Simulation summary

formula  symmetry  system  functional  remark  result  experimental value
orthorhombic Sn₆SSe₅  Amm2  -  rev-vdW-DF2  -  formation energy -0.5 eV per atom  -
monoclinic ordered W₀.₅Mo₀.₅Si₂  C2/m  +1.5% equibiaxial strain in (001)  PBE  -  lattice constant a 8.641 Å; lattice constant b 3.274 Å; lattice constant c 6.427 Å; density 7.762 g/cm³; mean distance to the nearest neighbour 2.630 Å; shortest distance from W to its first shell of neighbours 2.634 Å  -
lithium niobate-type ZnGeO₃  -  -  GW (G0W0@PBE)  -  calculated smallest direct gap 3.513 eV  -
rhombohedral ordered In₀.₅Ga₀.₅As₀.₅Sb₀.₅  R3m  -3% equibiaxial strain in (0001)  PBE  -  strain normal to the (0001) plane 1.817 %  -
trigonal ordered In₀.₇₅Ga₀.₂₅Se₀.₇₅S₀.₂₅  P3m1  +1% equibiaxial strain in (0001)  PBE+D3(BJ)  doubtful: the gap is so narrow that the bands may be inverted  electron effective mass 0.07 electron masses  -
orthorhombic TaSb₂VO₁₀  Amm2  -  PBEsol  -  lattice constant a 6.936 Å; lattice constant b 6.894 Å; lattice constant c 9.314 Å; density 4.739 g/cm³; mean distance to the nearest neighbour 1.840 Å  -
tetragonal BaPbZrNbO₆  P4mm  -  LDA  -  calculated band gap 0.0 eV  -
hexagonal Zr₂Fe₃Ge  P6₃/mmc  -3.6% equibiaxial strain in (0001)  LDA  -  density of states within about 0.4 eV of the Fermi level 0.782 states/eV per atom; spin polarisation near the Fermi level -9.17 %; largest spin moment on one atom 1.325 μB; energy relative to the unstrained cell 45.90 meV/atom; mean in-plane stress, positive in tension -15.51 GPa  -
monoclinic OsIrS₄  P2/m  -  rVV10  without LO-TO splitting  highest zone-center phonon 336 cm⁻¹  -
orthorhombic ordered Hf₀.₅Zr₀.₅As₂  Pmn2₁  -3% equibiaxial strain in (100)  rSCAN  -  calculated band gap 0.0 eV  -
zinc blende Si₀.₅Ge₀.₅  -  -  SevenNet-0 (machine-learned potential)  -  shear modulus (Hill average) 31.46 GPa; Young's modulus (Hill average) 83.07 GPa; energy relative to the P3m1 structure -3.41 meV/atom  -
hexagonal Ag₃Cd  P6₃/mmc  -  PET-OMat-S (machine-learned potential)  -  volume 19 Å³ per atom  -
Hf2N  P42/mnm  +1.5% biaxial strain in the (001) plane  PBEsol  -  volume 15 Å³ per atom  -
trigonal ZrTaW₄N₆  P3m1  +0.5% equibiaxial strain in (0001)  MACE-MPA-0 (machine-learned potential)  -  volume 11 Å³ per atom  -
hexagonal CdS  P6₃/mmc  -  PBE0@PBE  -  calculated band gap 2.0 eV  CdS (phase not stated): band gap 2.4 eV (bulk macrocrystals)
orthorhombic Ni₃Al  Pmmn  -  MACE-MPA-0 (machine-learned potential)  -  volume 11 Å³ per atom  -